PW91 predicts that Pb5S4Se (space group I4/mmm) has a theoretical band gap E_g of 0.2 eV.